First-principles data

orthorhombic Sc2Pd5Ga (space group Pbam) / r2SCAN / bulk modulus 150 GPa
monoclinic RbGeH2 (space group C2) / r2SCAN+rVV10 / electron density of states mass 0.68 m_e / effective density of conduction states at 300 K 1.4e+19 per cm³ / distance to the next conduction band 0.68 eV / hole mass 2.6 m_e / hole density of states mass 3.2 m_e / effective density of valence states at 300 K 1.4e+20 per cm³
K3Bi2ScSe6 (space group C2/m) / r2SCAN+rVV10 shifted to the HSE06 gap / theoretical onset above band gap 0.47 eV / onset of direct absorption at 10 per μm 2.79 eV / direct absorption at 589 nm 0.00 per μm / efficiency of an ideal solar cell 0.5 μm thick by direct absorption 6.7 %
rhombohedral NaTl3VCl6 (space group R-3m) / r2SCAN+U+rVV10 / electron density of states mass 1.0 m_e / effective density of conduction states at 300 K 2.6e+19 per cm³ / distance to the next conduction band of its spin 0.00 eV / hole density of states mass 21 m_e / effective density of valence states at 300 K 2.4e+21 per cm³ / distance to the next valence band of its spin 0.00 eV
rhombohedral Na2HgCdBr6 (space group R3) / r2SCAN+rVV10 / mean electron effective mass 0.39 m_e
cubic MoCr4Pt (space group F-43m) / r2SCAN / states at Fermi level with spin-orbit coupling 0.93 per eV per atom
SrNiSb (space group P-6m2) / r2SCAN+rVV10 / resistivity times mean free path along worst axis 39.3 ×10⁻¹⁶ Ω m²
orthorhombic Sr2Rh3Sb4 (space group Fmmm) / r2SCAN / resistivity times mean free path along worst axis 59.2 ×10⁻¹⁶ Ω m² / spin polarisation of current 36 %
monoclinic LaAuSi3 (space group P2/m) / r2SCAN / mean interband ε2 from 800 to 2500 nm 33
YTa2Ga2 (space group I4/mmm) / r2SCAN / field gradient Vzz (Y) -4.11 ×10²¹ V/m² / field gradient's asymmetry (Y) 0.00 / field gradient Vzz (Ta) 2.42 ×10²¹ V/m² / field gradient's asymmetry (Ta) 0.00 / quadrupole coupling size (Ta) 186 MHz / highest NQR line (Ta) 39.8 MHz
Sc3Ru (space group Pnma) / r2SCAN / plasma frequency 1.66 eV / rms Fermi velocity 1.80 ×10⁵ m/s / resistivity times mean free path 35.6 ×10⁻¹⁶ Ω m² / lowest plasma frequency 1.48 eV / highest plasma frequency 1.93 eV / resistivity times mean free path along best axis 27.8 ×10⁻¹⁶ Ω m²
Sr2(CN2)Br2 (space group C2/m) / r2SCAN shifted to the HSE06 gap / refractive index at 589 nm (along b) 1.75 / refractive index at 589 nm (at 23° from c) 1.76 / refractive index at 589 nm (at 16° from a) 2.01
orthorhombic Zr6C4Sb (space group Cmcm) / r2SCAN / reflectance (450 nm) 44 % / reflectance (550 nm) 45 % / reflectance (633 nm) 43 % / reflectance (650 nm) 43 %
rhombohedral TlBiCu2Cl6 (space group R-3) / r2SCAN shifted to the HSE06 gap+SOC / theoretical onset above band gap 0.07 eV / onset of direct absorption at 10 per μm 2.69 eV / direct absorption at 589 nm 0.00 per μm / efficiency of an ideal solar cell 0.5 μm thick by direct absorption 11.3 %
La2Pd2Si3 (space group Cmcm) / r2SCAN / resistivity times mean free path along worst axis 48.7 ×10⁻¹⁶ Ω m²
La2Pt3Ge (space group Fmmm) / r2SCAN / colour CIELAB (L*) 73 / colour CIELAB (a*) 7 / colour CIELAB (b*) 0.00 / colour CIELAB (C*) 7
monoclinic Na4V2O7 (space group C2/m) / r2SCAN / formation energy -2.38 eV/atom; vs expt.: Na4V2O7 (hexagonal): formation enthalpy = -2919 kJ/mol (298 K)
monoclinic NiPdZn4 (space group C2/m) / r2SCAN / elastic constant (C46) 0.9 GPa
orthorhombic Cs2AsH (space group Cmcm) / HSE06 / theoretical least direct gap 1.65 eV / theoretical band gap with spin-orbit coupling 1.60 eV
trigonal Ba2Au6Ga (space group P-3m1) / r2SCAN / absorption of a small sphere in water (400 to 700 nm) 24 μm²/μm³ / absorption of a small sphere in water (700 to 1350 nm) 6.1 μm²/μm³
trigonal LaPdBr (space group P-3m1) / r2SCAN+rVV10 / field gradient Vzz (La) -0.76 ×10²¹ V/m² / field gradient's asymmetry (La) 0.00 / quadrupole coupling size (La) 3.79 MHz / highest NQR line (La) 0.812 MHz / field gradient Vzz (Br) -2.25 ×10²¹ V/m² / field gradient's asymmetry (Br) 0.00
orthorhombic LaY2Mg3Pt3 (space group Amm2) / r2SCAN / permittivity at 633 nm (ε1) -3.0 / permittivity at 633 nm (ε2) 19
TmAgSi (space group P-62m) / r2SCAN / mean Bader charge (Tm) 1.60 e / mean Bader charge (Ag) -0.52 e / mean Bader charge (Si) -1.08 e
hexagonal CaPt5 (space group P6/mmm) / r2SCAN / reflectance (450 nm) 60 % / reflectance (550 nm) 64 % / reflectance (633 nm) 67 % / reflectance (650 nm) 66 %